Pb2MgSnTe4 (space group R3m), +2% biaxial strain in the (11-20) plane; CHGNet 0.3.0 (machine-learned potential) (remark: without LO-TO splitting); top zone-centre optical mode: 155 cm-1
WZrS2Se2 (space group P3m1), -0.8% biaxial strain in the (0001) plane; GFN1-xTB (tight binding) (remark: doubtful: it relaxed to a cell whose proportions differ from the given one's by over 8%; without LO-TO splitting); top zone-centre optical mode: 379 cm-1
GaClBrI (space group P2₁/m); rVV10 (remark: without LO-TO splitting); top zone-centre optical mode: 369 cm-1
VNbC2 (space group I41/amd); PBEsol (remark: without LO-TO splitting); top zone-centre optical mode: 642 cm-1